First-principles data

Compound, Symmetry, System, Theory, Remark, Result
gaseous MnH(CO)4, -, name: tetracarbonylhydridomanganese, ωB97M-V//ωB97X-D3(BJ), not checked against measurements; far from the other functionals, E(neutral) − E(anion) with both at the neutral equilibrium geometry 1.62 eV; EA (adiabatic) 1.95 eV
WSi₂, "I4/mmm, tetragonal", "C11b, compression ∥ [001], all other σij = 0", r²SCAN, -, effective elastic modulus of the slowest sound wave at a compressive strain of 12% 148.9 GPa; effective elastic modulus of the slowest sound wave at a compressive strain of 16% 70.8 GPa